formula & symmetry & case & theory & remark & result \\
\hline
Rh2O3(III)-type In$_2$O$_3$ & - & holes in the valence band & r²SCAN+SOC & The holes are so heavy that they may hop rather than move in bands, which the calculation assumes & peak τ-scaled power factor σS²/τ at 300 K 22 ×10¹⁰ W/(m K² s) \\
Heusler LiAg$_2$In & - & holes in the valence band & HSE06+SOC & - & peak τ-scaled power factor σS²/τ at 600 K 0.043 ×10¹⁰ W/(m K² s); peak τ-scaled power factor σS²/τ at 900 K 0.10 ×10¹⁰ W/(m K² s) \\
Bi3AsTe6 & R3m & electrons & HSE06+SOC & - & maximum PF/τ at 300 K with a Seebeck coefficient of at least 100 μV/K in magnitude 2.0 ×10¹⁰ W/(m K² s); maximum PF/τ at 900 K with a Seebeck coefficient of at least 100 μV/K in magnitude 13 ×10¹⁰ W/(m K² s) \\
Ag$_2$CdO$_4$ & I4$_1$/a & holes in the valence band & HSE06+SOC & The holes are so heavy that they may hop rather than move in bands, which the calculation assumes & peak τ-scaled power factor σS²/τ at 300 K 19 ×10¹⁰ W/(m K² s); peak τ-scaled power factor σS²/τ at 600 K 22 ×10¹⁰ W/(m K² s); peak τ-scaled power factor σS²/τ at 900 K 24 ×10¹⁰ W/(m K² s) \\
TiMo$_2$Se$_4$S$_2$ & P3m1 & mobile electrons & HSE06+SOC & - & peak τ-scaled power factor σS²/τ at 300 K 13 ×10¹⁰ W/(m K² s); peak τ-scaled power factor σS²/τ at 600 K 18 ×10¹⁰ W/(m K² s); peak τ-scaled power factor σS²/τ at 900 K 17 ×10¹⁰ W/(m K² s) \\
Ca2MgBi2 & Cmc21 & electrons & HSE06+SOC & - & peak τ-scaled power factor σS²/τ at 600 K 13 ×10¹⁰ W/(m K² s); peak τ-scaled power factor σS²/τ at 900 K 24 ×10¹⁰ W/(m K² s) \\
LaPdAs & P6$_3$/mmc & holes in the valence band & HSE06+SOC & - & peak τ-scaled power factor σS²/τ at 300 K 1.8 ×10¹⁰ W/(m K² s); peak τ-scaled power factor σS²/τ at 900 K 12 ×10¹⁰ W/(m K² s) \\
PtP$_2$O$_7$ & P2$_1$/c & holes in the valence band & r²SCAN+SOC & - & peak τ-scaled power factor σS²/τ at 900 K 5.6 ×10¹⁰ W/(m K² s) \\
NbO2I & Pnma & holes & r²SCAN+SOC & The undoped crystal's own electrons and holes change the coefficient by 10 μV/K or more up to 10¹⁸ per cm³ at 900 K, and the second set's often at heavier doping and lower temperature too. Those values hang on the gap, and on giving electrons and holes the same relaxation time. r2SCAN usually makes a gap too narrow. HSE06 gives these bands a gap of 1.67 eV & peak τ-scaled power factor σS²/τ at 300 K 12 ×10¹⁰ W/(m K² s); peak τ-scaled power factor σS²/τ at 600 K 28 ×10¹⁰ W/(m K² s); peak τ-scaled power factor σS²/τ at 900 K 43 ×10¹⁰ W/(m K² s) \\
CaSnS2 & P21/m & holes & r²SCAN+SOC & The undoped crystal's own electrons and holes change the coefficient by 10 μV/K or more up to 10¹⁸ per cm³ at 900 K, and the second set's often at heavier doping and lower temperature too. Those values hang on the gap, and on giving electrons and holes the same relaxation time. r2SCAN usually makes a gap too narrow. HSE06 gives these bands a gap of 0.81 eV & peak τ-scaled power factor σS²/τ at 300 K 7.4 ×10¹⁰ W/(m K² s) \\
15R-ZnS & - & holes in the valence band & HSE06+SOC & - & maximum PF/τ at 300 K with a Seebeck coefficient of at least 100 μV/K in magnitude 8.9 ×10¹⁰ W/(m K² s) \\
Sr$_2$InGaS$_5$ & Cmc2$_1$ & holes in the valence band & r²SCAN+SOC & - & peak τ-scaled power factor σS²/τ at 600 K 21 ×10¹⁰ W/(m K² s) \\
Ag3Co(CN)6 & P-31m & electrons & HSE06+SOC & - & peak τ-scaled power factor σS²/τ at 300 K 19 ×10¹⁰ W/(m K² s); peak τ-scaled power factor σS²/τ at 600 K 35 ×10¹⁰ W/(m K² s); peak τ-scaled power factor σS²/τ at 900 K 43 ×10¹⁰ W/(m K² s) \\
Bi$_3$AsSe$_3$ & P2$_1$/m & holes in the valence band & HSE06+SOC & - & maximum PF/τ at 600 K with a Seebeck coefficient of at least 100 μV/K in magnitude 34 ×10¹⁰ W/(m K² s) \\
Bi$_2$SeS$_2$ & R-3m & holes in the valence band & HSE06+SOC & - & peak τ-scaled power factor σS²/τ at 900 K 100 ×10¹⁰ W/(m K² s) \\
Sb$_4$O$_5$Br$_2$ & P2$_1$/c & mobile electrons & HSE06+SOC & - & peak τ-scaled power factor σS²/τ at 600 K 18 ×10¹⁰ W/(m K² s) \\